Q: What does DFT (PBEsol) give for WMo3Zr2O16 [P1]?
A: The average electron effective mass is 1.84 m_e.

Task: estimate the HSE12 result for an atomically thin sheet of PbI2 [P3m1] (4 layers).
Answer: electron affinity χ 3.58 eV

Q: What does r2SCAN+SOC give for a neutral Ta vacancy (site 1 of 2) in Ta3W2N5 [P-6m2] (40-atom cell)?
A: The N(E) within ~0.4 eV of EF is 0.303 states/eV per atom.

Q: What does vdW-DF-cx give for a Pb dopant on a Bi site in BiKO2 [C2/c] (1 in 8)?
A: The net spin magnetic moment per cell is 1 μ_B and the maximum atom-resolved spin moment is 0.220 μ_B.

Task: estimate the HSE06 hybrid DFT result for a B dopant on a N site (next to 3 Hf and 3 Sc) in Hf3Sc5N8 [R-3m] (1 in 16).
Answer: ΔE_sub 3.22 eV

Q: What does HSE06 hybrid DFT give for a neutral Hf-on-Ge antisite (6-fold site) in HfGe3Si2N8 [C2/m] (28-atom cell)?
A: The calculated largest gap near EF is 1.979 eV and the calculated E_gap (HOMO-LUMO) is 1.979 eV.

Task: estimate the r2SCAN meta-GGA result for a Bi dopant on a Sb site (4-fold site) in ZnPdBaSb2 [Cmme] (1 in 12).
Answer: ΔE_sub 0.35 eV

Task: estimate the HSE12s result for a (100)-oriented surface of Ti2BN [Cmcm] (7.8 Å film) (remark: doubtful: it includes the strain energy of another functional's geometry).
Answer: specific surface energy 3.16 J/m2

Task: estimate the r2SCAN meta-GGA result for the (100) surface of NdRh2B2C [I4/mmm] (3.8 Å film).
Answer: specific surface energy 1.71 J/m2

Q: What does r2SCAN meta-GGA give for the (100) surface of Hf4MoGe3 [I4/mcm] (10.4 Å film)?
A: The work function Φ is 4.03 eV.

Q: What does r2SCAN meta-GGA give for TiCoAl [Cmcm]?
A: The formation energy is -0.45 eV per atom.

Q: What does SevenNet-0 (machine-learned potential) give for PdRh2Si2 [P4/mbm] (remark: without LO-TO splitting)?
A: The highest-frequency Γ mode without LO–TO splitting is 360 cm^-1.

Task: estimate the N12 result for a neutral Si vacancy (site 13 of 13) in Sn3Si13 [Cm] (48-atom cell, Sn-rich) (remark: doubtful: it includes the strain energy of another functional's geometry).
Answer: energy of formation 3.91 eV

Q: What does DFT (PBEsol) give for the (100) surface of LaRuGe3 [I4mm] (4.4 Å film)?
A: The calculated VBM–CBM gap is 0.00 eV.

Q: What does PET-MAD-S 1.6+D3(BJ) (machine-learned potential) give for a (110)-oriented surface of fluorite-type RaF2 (6.7 Å film)?
A: The specific surface energy is 0.54 J/m2.

Task: estimate the HISS result for a neutral Ni vacancy in In3AuNi2Y3 [P31m] (27-atom cell).
Answer: N(E) within ~0.4 eV of EF 0.448 states/eV per atom